DFT results

## amorphous In-Zn mixed oxide with a molar In-to-Zn ratio of 1:1, Zn atom (bonded to 5 O; to 4 O without the defect; 2.14 Å from the defect) at interstitial H (charge -1; as a hydroxyl; nearest metals Zn at 2.2 Å, Zn at 2.4 Å, In at 2.6 Å, In at 2.6 Å and In at 2.7 Å)
r²SCAN results
remark: not checked against measurements; a learned potential made the glass; metals trap two of the electrons, and in HSE06 such forms are almost never as stable as charge +1; includes a lasting rearrangement of the glass; without the cell's charged background, about 0.2 eV higher per unit of positive charge; with the core hole its sign may differ
initial-state Zn 1s binding energy relative to the average for zinc in the defect-free film: -0.25 eV
change in the atom's initial-state Zn 1s binding energy on introducing the defect: -0.23 eV

## amorphous In-Zn mixed oxide with a molar In-to-Zn ratio of 5:1, Zn atom (bonded to 4 O; 2.86 Å from the defect) at an O vacancy holding two H (charge 0; as two H on metals; the missing O was bonded to 4 In and 1 Zn; nearest metals Zn at 1.7 Å, In at 2.4 Å, In at 2.6 Å, In at 2.7 Å and In at 2.7 Å)
r²SCAN results
remark: not checked against measurements; a learned potential made the glass; with the core hole its sign may differ
initial-state Zn 1s binding energy relative to the average for zinc in the defect-free film: 0.24 eV
change in the atom's initial-state Zn 1s binding energy on introducing the defect: 0.06 eV

## amorphous In-Ga-Zn oxide (In:Ga:Zn = 4:1:1), Zn atom (bonded to 4 O; 2.77 Å from the defect) at interstitial H (charge -1; as H on metal; nearest metals In at 1.8 Å, Zn at 2.1 Å, In at 2.6 Å, Zn at 2.8 Å and In at 3.0 Å)
r²SCAN results
remark: not checked against measurements; a learned potential made the glass; usually not the lowest form at this charge; without the cell's charged background, about 0.2 eV higher per unit of positive charge; with the core hole its sign may differ
initial-state Zn 1s binding energy relative to the average for zinc in the defect-free film: -0.23 eV
change in the atom's initial-state Zn 1s binding energy on introducing the defect: 0.04 eV

## amorphous InGaZnO₄ (a-InGaZnO₄), Zn atom (bonded to 5 O; 2.47 Å from the defect) at an O vacancy (charge +2; the missing O was bonded to 1 In, 1 Ga and 2 Zn; nearest metals Zn at 1.9 Å, Ga at 2.4 Å, Zn at 2.5 Å, In at 2.6 Å and Ga at 3.4 Å)
r²SCAN results
remark: not checked against measurements; a learned potential made the glass; includes a lasting rearrangement of the glass; without the cell's charged background, about 0.2 eV higher per unit of positive charge; with the core hole its sign may differ
initial-state Zn 1s binding energy relative to the average for zinc in the defect-free film: 0.42 eV
change in the atom's initial-state Zn 1s binding energy on introducing the defect: 0.34 eV

## amorphous In-Ga-Zn oxide (In:Ga:Zn = 1:1:2), Zn atom (bonded to 3 O; to 4 O without the defect; 1.74 Å from the defect) at an O vacancy (charge 0; the missing O was bonded to 1 In, 1 Ga and 2 Zn; nearest metals Ga at 1.7 Å, Zn at 1.7 Å, In at 1.8 Å, Zn at 2.3 Å and In at 3.4 Å)
r²SCAN results
remark: not checked against measurements; a learned potential made the glass; with the core hole its sign may differ
initial-state Zn 1s binding energy relative to the average for zinc in the defect-free film: 0.63 eV
change in the atom's initial-state Zn 1s binding energy on introducing the defect: 0.64 eV

## amorphous oxide with a metal composition of In:Ga:Zn = 2:1:2, Zn atom (bonded to 4 O; 3.16 Å from the defect) at interstitial H (charge -1; as H on metal; nearest metals Zn at 1.6 Å, In at 2.1 Å, Zn at 2.5 Å, Ga at 2.5 Å and Zn at 3.2 Å)
r²SCAN results
remark: not checked against measurements; a learned potential made the glass; usually not the lowest form at this charge; includes a lasting rearrangement of the glass; without the cell's charged background, about 0.2 eV higher per unit of positive charge; with the core hole its sign may differ
initial-state Zn 1s binding energy relative to the average for zinc in the defect-free film: -0.29 eV
change in the atom's initial-state Zn 1s binding energy on introducing the defect: -0.16 eV

## amorphous oxide with a metal composition of In:Ga:Zn = 5:1:6, Zn atom (bonded to 4 O; 3.13 Å from the defect) at interstitial H (charge -1; as H on metal; nearest metals Zn at 1.7 Å, In at 2.0 Å, In at 2.6 Å, Zn at 3.0 Å and Ga at 3.1 Å)
r²SCAN results
remark: not checked against measurements; a learned potential made the glass; usually not the lowest form at this charge; without the cell's charged background, about 0.2 eV higher per unit of positive charge; with the core hole its sign may differ
initial-state Zn 1s binding energy relative to the average for zinc in the defect-free film: 0.19 eV
change in the atom's initial-state Zn 1s binding energy on introducing the defect: 0.33 eV

## amorphous oxide with a metal composition of In:Ga:Zn = 1:1:4, Zn atom (bonded to 4 O; 3.55 Å from the defect) at interstitial H (charge -1; as H on metal; nearest metals Zn at 1.7 Å, In at 1.9 Å, Zn at 2.5 Å, In at 2.9 Å and Zn at 3.2 Å)
r²SCAN results
remark: not checked against measurements; a learned potential made the glass; usually not the lowest form at this charge; without the cell's charged background, about 0.2 eV higher per unit of positive charge; with the core hole its sign may differ
initial-state Zn 1s binding energy relative to the average for zinc in the defect-free film: 0.59 eV
change in the atom's initial-state Zn 1s binding energy on introducing the defect: 0.43 eV

## amorphous In-Ga-Zn oxide (In:Ga:Zn = 3:1:2), Zn atom (bonded to 3 O; to 4 O without the defect; 1.58 Å from the defect) at an O vacancy (charge 0; the missing O was bonded to 3 In and 1 Zn; nearest metals Zn at 1.6 Å, In at 1.9 Å, In at 2.5 Å, In at 2.9 Å and In at 3.1 Å)
r²SCAN results
remark: not checked against measurements; a learned potential made the glass; it may ionize in a larger cell; with the core hole its sign may differ
initial-state Zn 1s binding energy relative to the average for zinc in the defect-free film: 0.85 eV
change in the atom's initial-state Zn 1s binding energy on introducing the defect: 0.58 eV

## amorphous oxide with a metal composition of In:Ga:Zn = 1:3:6, Zn atom (bonded to 4 O; to 5 O without the defect; 2.01 Å from the defect) at an O vacancy (charge 0; the missing O was bonded to 1 Ga and 3 Zn; nearest metals Zn at 1.5 Å, Ga at 1.5 Å, Zn at 2.0 Å, Zn at 2.3 Å and Zn at 3.4 Å)
r²SCAN results
remark: not checked against measurements; a learned potential made the glass; with the core hole its sign may differ
initial-state Zn 1s binding energy relative to the average for zinc in the defect-free film: 0.90 eV
change in the atom's initial-state Zn 1s binding energy on introducing the defect: 0.51 eV

## amorphous In-Zn oxide (In:Zn = 1:3), Zn atom (bonded to 4 O; 3.98 Å from the defect) at an O vacancy holding two H (charge +2; as one H on metal and a hydroxyl; the missing O was bonded to 1 In and 3 Zn; nearest metals Zn at 2.0 Å, Zn at 2.3 Å, Zn at 2.4 Å, In at 2.4 Å and Zn at 3.2 Å)
r²SCAN results
remark: not checked against measurements; a learned potential made the glass; without the cell's charged background, about 0.2 eV higher per unit of positive charge; with the core hole its sign may differ
initial-state Zn 1s binding energy relative to the average for zinc in the defect-free film: 0.35 eV
change in the atom's initial-state Zn 1s binding energy on introducing the defect: 0.50 eV

## amorphous Ga-Zn oxide (Ga:Zn = 1:5), Zn atom (bonded to 4 O; 3.94 Å from the defect) at an O vacancy holding one H (charge -1; as H on metal; the missing O was bonded to 2 Ga and 1 Zn; nearest metals Ga at 1.7 Å, Zn at 1.8 Å, Ga at 2.5 Å, Zn at 3.1 Å and Zn at 3.3 Å)
r²SCAN results
remark: not checked against measurements; a learned potential made the glass; metals trap two of the electrons, and in HSE06 such forms are almost never as stable as charge +1; without the cell's charged background, about 0.2 eV higher per unit of positive charge; with the core hole its sign may differ
initial-state Zn 1s binding energy relative to the average for zinc in the defect-free film: -0.50 eV
change in the atom's initial-state Zn 1s binding energy on introducing the defect: -0.38 eV

## amorphous In-Zn mixed oxide with a molar In-to-Zn ratio of 1:5, Zn atom (with a share of the trapped electrons; neighbours O at 1.89, 1.98 and 2.06 Å; nearest metal Zn at 2.46 Å; 2.44 Å from the defect) at interstitial H (charge -1; as a hydroxyl; nearest metals Zn at 2.4 Å, Zn at 2.5 Å, Zn at 2.5 Å, Zn at 2.5 Å and Zn at 2.6 Å)
r²SCAN results
remark: not checked against measurements; a learned potential made the glass; it may ionize in a larger cell; metals trap two of the electrons, and in HSE06 such forms are almost never as stable as charge +1; without the cell's charged background, about 0.2 eV higher per unit of positive charge; with the core hole its sign may differ
initial-state Zn 1s binding energy relative to the average for zinc in the defect-free film: 0.71 eV
change in the atom's initial-state Zn 1s binding energy on introducing the defect: 0.91 eV

## amorphous oxide with a metal composition of In:Ga:Zn = 3:1:1, Zn atom (bonded to 4 O; 2.98 Å from the defect) at interstitial H (charge -1; as H on metal; nearest metals In at 1.9 Å, In at 1.9 Å, Ga at 2.7 Å, Zn at 3.0 Å and Zn at 3.0 Å)
r²SCAN results
remark: not checked against measurements; a learned potential made the glass; usually not the lowest form at this charge; includes a lasting rearrangement of the glass; without the cell's charged background, about 0.2 eV higher per unit of positive charge; with the core hole its sign may differ
initial-state Zn 1s binding energy relative to the average for zinc in the defect-free film: -0.15 eV
change in the atom's initial-state Zn 1s binding energy on introducing the defect: -0.01 eV

## amorphous oxide with a metal composition of In:Ga:Zn = 2:1:1, Zn atom (bonded to 4 O; 3.72 Å from the defect) at interstitial H (charge -1; as a hydroxyl; nearest metals Ga at 2.3 Å, Ga at 2.4 Å, Zn at 2.6 Å, Zn at 2.6 Å and Zn at 2.6 Å)
r²SCAN results
remark: not checked against measurements; a learned potential made the glass; it may ionize in a larger cell; metals trap two of the electrons, and in HSE06 such forms are almost never as stable as charge +1; without the cell's charged background, about 0.2 eV higher per unit of positive charge; with the core hole its sign may differ
initial-state Zn 1s binding energy relative to the average for zinc in the defect-free film: -0.40 eV
change in the atom's initial-state Zn 1s binding energy on introducing the defect: -0.04 eV

## amorphous oxide with a metal composition of In:Ga:Zn = 1:2:1, Zn atom (bonded to 4 O; 3.97 Å from the defect) at interstitial H (charge -1; as H on metal; nearest metals Zn at 1.7 Å, In at 2.0 Å, In at 2.6 Å, Zn at 3.0 Å and Ga at 3.1 Å)
r²SCAN results
remark: not checked against measurements; a learned potential made the glass; usually not the lowest form at this charge; without the cell's charged background, about 0.2 eV higher per unit of positive charge; with the core hole its sign may differ
initial-state Zn 1s binding energy relative to the average for zinc in the defect-free film: -0.05 eV
change in the atom's initial-state Zn 1s binding energy on introducing the defect: -0.06 eV

## amorphous Ga-Zn mixed oxide with a molar Ga-to-Zn ratio of 1:2, Zn atom (bonded to 3 O; to 4 O without the defect; 2.49 Å from the defect) at an O vacancy (charge +2; the missing O was bonded to 1 Ga and 2 Zn; nearest metals Zn at 2.5 Å, Zn at 2.5 Å, Ga at 2.9 Å, Ga at 3.1 Å and Ga at 3.4 Å)
r²SCAN results
remark: not checked against measurements; a learned potential made the glass; includes a lasting rearrangement of the glass; without the cell's charged background, about 0.2 eV higher per unit of positive charge; with the core hole its sign may differ
initial-state Zn 1s binding energy relative to the average for zinc in the defect-free film: 0.76 eV
change in the atom's initial-state Zn 1s binding energy on introducing the defect: 0.70 eV

## amorphous In-Zn oxide (In:Zn = 1:2), Zn atom (neighbours O at 1.93, 2.00 and 2.02 Å; H at 1.69 Å; nearest metal Zn at 3.06 Å; 1.69 Å from the defect) at an O vacancy holding one H (charge +1; as H on metal; the missing O was bonded to 3 In and 1 Zn; nearest metals Zn at 2.1 Å, In at 2.1 Å, In at 2.6 Å, In at 3.1 Å and In at 3.2 Å)
r²SCAN results
remark: not checked against measurements; a learned potential made the glass; without the cell's charged background, about 0.2 eV higher per unit of positive charge; with the core hole its sign may differ
initial-state Zn 1s binding energy relative to the average for zinc in the defect-free film: 0.28 eV
change in the atom's initial-state Zn 1s binding energy on introducing the defect: 0.57 eV